the reaction Hf(NH)I* → HfI* + NH* on Hf/N-terminated HfN(100) was studied in r2SCAN+rVV10//rev-vdW-DF2 (remark: the same calculation in rev-vdW-DF2 missed its lab check; the saddle is mainly another motion than the bond's breaking), where its transition-state energy relative to the adsorbed reactant equals 2.82 eV.